r²SCAN gives MgTlInCl₄ [Cm] an average bond length from Tl to its 7 closest atoms of 3.301 Å and an average bond length from In to its 7 closest atoms of 3.266 Å.